Simulation summary

Compound  Space group  Theory  Cell volume per atom [Å^3/atom]
tetragonal Sc3ZrPd2  P4/mmm  MACE-MPA-0 (machine-learned potential)  19.7
Cr4AlGa  P4/nmm  PET-OMat-S (machine-learned potential)  12.7